Computed values

Within DFT-r2SCAN, a nearest-neighbor Li_Zn–Hf_In pair in monoclinic IGZO (InGaZnO4) [P2/m] (Ga and Zn ordered in rows, charge 0, on the In site with 6 O at 2.17 to 2.23 Å, atom: O with 1 Li at 1.99 Å, 1 Hf at 2.03 Å and 2 In at 2.13 to 2.15 Å, 2.0 Å from the defect) is found to have a ground-state q_Bader(O) of -1.30 e and a defect-induced change in the Bader charge on oxygen of -0.02 e.
Within DFT-r2SCAN, the point defect O_i in cubic platinum dialuminide (PtAl2) [Fm-3m] (lowest-energy site, O coordinated by 2 Al and 1 Pt) is found to have an O Bader charge of -1.50 e and a QTAIM atomic basin volume of O of 12.9 Å^3.
Within r²SCAN on r²SCAN+rVV10 geometries, a surface O atom (bonded to H and 2 Al, and to Zn of the adsorbate; donating 2 H bonds to O; level with the adsorbate-free surface's top heavy atom; one of 2 alike) beside the adsorbed product of the step O-H* + ZnEt2 → O-ZnEt* + C2H6 on hydroxylated α-Al2O3(0001) termination with 15.3 μ-OH/nm² (surface coverage 0.73 nm⁻²) (remark: the product may have lower forms) is found to have a Bader atomic charge q(O) in the electronic ground state of -1.51 e, a net Bader charge of the core-ionized oxygen atom, core-hole charge included of -0.95 e and a difference between the highest and lowest initial-state O 1s shifts of like atoms of 0.31 eV.
A surface O atom (bonded to H, and to F of the adsorbate; donating an H bond to O; 1.6 Å above the adsorbate-free surface's top heavy atom) beside reacted F2 (split into FHO (with OH from the slab, with no bond to the surface) and F (on Si)) on OH-terminated α-quartz SiO2(0001) with 9.7 OH nm⁻² as geminal silanols (surface coverage 0.70 nm⁻²) was studied in r²SCAN on r²SCAN+rVV10 geometries (remark: other products may be lower; less sure, as electrons probably drifted into a level that the hole pulls down), where its net Bader charge of the core-ionized oxygen atom, core-hole charge included equals -0.33 e.
An O atom (bonded to 3 Cu of the surface) of adsorbed atomic O on clean (111) surface of copper (surface coverage 1.14 nm⁻²) was studied in r²SCAN on r²SCAN+rVV10 geometries, where its Bader atomic charge q(O) in the electronic ground state equals -0.97 e, its net Bader charge of the core-ionized oxygen atom, core-hole charge included equals -0.72 e and its extra electrons in the adsorbate's Bader volumes with the core hole relative to the ground state (overestimate of charge transfer) equals 0.76.
The point defect Va_Sc in cubic scandium oxide (charge -3, on the Sc site with 6 O at 2.12 Å, atom: O with 3 Sc at 1.97 to 2.08 Å, 2.4 Å from the defect) was studied in DFT-r2SCAN, where its ground-state q_Bader(O) equals -1.31 e and its defect-induced change in the Bader charge on oxygen equals 0.07 e.
A nearest-neighbor Zr_In–N_O pair in bixbyite indium oxide (q = 0, 6-fold coordinated In site, host In–O bond lengths 2.13–2.23 Å) was studied in DFT-r2SCAN, where its average Bader charge of 2 O atoms 2.3 Å from the defect center equals -1.33 e, its q_Bader(O) for one atom 2.5 Å from the defect center equals -1.32 e, its average Bader charge of 2 In atoms 2.6 Å from the defect center equals 1.88 e, its q_Bader(O) for one atom 2.7 Å from the defect center equals -1.32 e, its q_Bader(In) for one atom 2.9 Å from the defect center equals 1.87 e and its q_Bader(O) for one atom 3.0 Å from the defect center equals -1.32 e.
Within r²SCAN on r²SCAN+rVV10 geometries, a surface O atom (bonded to 3 Zr; 2.8 Å below the surface's top heavy atom; one of 3 alike) of hydroxylated monoclinic ZrO2(-111), with 4.5 bridging OH per nm² is found to have a Bader atomic charge q(O) in the electronic ground state of -1.30 e and a net Bader charge of the core-ionized oxygen atom, core-hole charge included of -0.81 e.